DFT results

hexagonal Rh$_3$Ti (P6$_3$/mmc, No. 194) by rev-vdW-DF2 => near-Fermi-level density of states (DOS, window half-width ≈ 0.2 eV) 0.855 states/eV per atom
A-type Tb$_2$O$_3$ (0001), 5.8 Å thin film by PBEsol => near-Fermi-level density of states (DOS, window half-width ≈ 0.2 eV) 2.869 states/eV per atom, spin polarisation of the electronic states near the Fermi level -100 %, maximum site-projected spin moment 5.801 μB